Calculated properties

At the r2SCAN meta-GGA level, the (11-22) facet of hexagonal Mn5Si3 [P63/mcm, No. 193] shows a γ_surf of 1.74 J m-2.